Computed values

Formula; Case; Functional; Remark; Mole fraction (at the temperature where the vapor pressure is 1 Torr)
gaseous Be(BH4)2 in the saturated vapor over solid Be(BH4)2; chain structure, space group I41cd, 8 formula units per primitive cell; PBE0-D4//rev-vdW-DF2; "the same calculation in rev-vdW-DF2 missed its lab check on differences between like compounds; melting and decomposition are ignored"; 1